Simulation summary

Si2Cl6 on an amorphous SiO2 surface with an Si-CH3 density of 4.1 nm⁻², intact molecule, surface coverage 0.69 nm^-2 | rev-vdW-DF2//r2SCAN+rVV10 (remark: not checked against measurements; one small patch, and a learned potential made the glass) | adsorption energy, negative when adsorption is favourable -0.48 eV
amorphous phase of InGaZnO4 (270 K/ps quench), O atom (neighbours In at 2.06 Å (which has 5 O), In at 2.06 Å (5 O), In at 2.10 Å (5 O); 3.3 Å from the defect) at an O vacancy (charge 0; the missing O was bonded to 2 In and 1 Ga; nearest metals Ga at 1.6 Å, In at 1.7 Å, In at 2.5 Å, In at 3.5 Å and In at 3.5 Å) | r2SCAN with half a core hole (remark: such values missed their lab check; a learned potential made the glass) | chemical shift of the O K absorption edge onset vs. the same atom with the defect absent -0.02 eV | change in oxygen K-edge X-ray absorption centroid energy from that of the same atom without the defect 0.05 eV